According to PET-OMat-S (machine-learned potential), FeCoB2 [Pmc21] (-1.2% biaxial strain in the (001) plane) has an E(ε) − E(0) of 3.361 meV per atom and a half-trace of the in-plane stress tensor (compression negative) of -5.763 GPa. At the PET-OMat-S (machine-learned potential) level, TiBi2AlO6 [R3] (+2.25% shear strain between [11-20] and [0001]) shows an E(ε) − E(0) of 0.866 meV per atom and a shear stress σ_s of 1.007 GPa. At the vdW-DF-C09 level, cubic aluminum nitride [No. 216] (-1% biaxial strain in the (111) plane) shows an E(ε) − E(0) of 3.218 meV per atom and a half-trace of the in-plane stress tensor (compression negative) of -4.974 GPa. At the PET-OMat-S (machine-learned potential) level, monoclinic Pb2ScTaS6 [No. 12] (+0.5% uniaxial strain along [100]) shows an E(ε) − E(0) of 0.129 meV per atom and a uniaxial stress σ (positive in tension) of 0.359 GPa. At the GGA-PBEsol level, a sheet of PbSe (+0.5% uniaxial strain in its plane, at right angles to a shortest lattice vector) shows an E(ε) − E(0) of 0.116 meV per atom and a uniaxial stress (tension positive) of 0.173 N/m. According to PET-OMat-S (machine-learned potential), TaNbO5 [Pm] (+2% uniaxial strain along [001], other dimensions held) has an E(ε) − E(0) of 5.523 meV per atom and a uniaxial stress σ (positive in tension) of 5.973 GPa. According to GGA-PBE, tetragonal In4NP2Sb [No. 115] (+4.5% shear strain between [001] and [100]) has an E(ε) − E(0) of 5.107 meV per atom and a shear stress σ_s of 1.417 GPa. According to PET-MAD-S 1.6 (machine-learned potential), tetragonal Ba4BiAsSb2O12 [No. 139] (+2% uniaxial strain along [001]) has an E(ε) − E(0) of 2.485 meV per atom and a uniaxial stress σ (positive in tension) of 2.527 GPa. At the r2SCAN meta-GGA level, tetragonal LaCu2Si2 [No. 139] (+4.5% uniaxial strain along [110], other dimensions held) (remark: doubtful) shows an E(ε) − E(0) of 17.56 meV per atom. At the GFN1-xTB (tight binding) level, indium(III) phosphide (+2% biaxial strain in the (001) plane, other dimensions held) shows an E(ε) − E(0) of 9.259 meV per atom and a half-trace of the in-plane stress tensor (compression negative) of 2.653 GPa. At the PET-OMat-S (machine-learned potential) level, trigonal TaSi3C4 [No. 156] (+0.8% uniaxial strain along [11-20]) shows an E(ε) − E(0) of 0.850 meV per atom and a uniaxial stress σ (positive in tension) of 2.989 GPa. At the PET-OMAD-S+D3(BJ) (machine-learned potential) level, triclinic Ga2ScAlO6 [No. 1] (+1.5% biaxial strain in the (100) plane, other dimensions held) shows an E(ε) − E(0) of 5.026 meV per atom and a half-trace of the in-plane stress tensor (compression negative) of 4.961 GPa. According to GGA-PBEsol, 2H-SiC [P63mc] (+1.12% shear strain between [0001] and [1-100]) has an E(ε) − E(0) of 0.609 meV per atom and a shear stress σ_s of 1.681 GPa. At the PET-OMAD-S (machine-learned potential) level, orthorhombic ZrW3Si4 [No. 25] (+1% uniaxial strain along [010]) shows an E(ε) − E(0) of 0.671 meV per atom and a uniaxial stress σ (positive in tension) of 0.785 GPa. According to MEAM (force field), trigonal Co7Pd3 [No. 156] (+1% uniaxial strain along [1-100], other dimensions held) has an E(ε) − E(0) of 1.239 meV per atom and a uniaxial stress σ (positive in tension) of 3.169 GPa. According to EAM (force field), monoclinic Ni2Cu3 [No. 12] (-4.5% biaxial strain in the (001) plane) has an E(ε) − E(0) of 37.81 meV per atom and a half-trace of the in-plane stress tensor (compression negative) of -12.27 GPa.